Calculated properties

As4SiS8 (F-43m) (at 4.5 GPa) was studied in HSE, where its calculated band gap Eg equals 1.64 eV.
Within GGA-PBEsol, Cd3Dy intermetallic (I4/mmm) is found to have a calculated band gap Eg of 0.00 eV.
Within GGA-PBEsol, Ga2TeSe4 (I4/m) (+2% uniaxial strain along [001], other dimensions held) is found to have a calculated band gap Eg of 1.35 eV.
AsN9 (R-3) (on the lattice of SbN9) was studied in HSE06+D3, where its calculated band gap Eg equals 4.43 eV.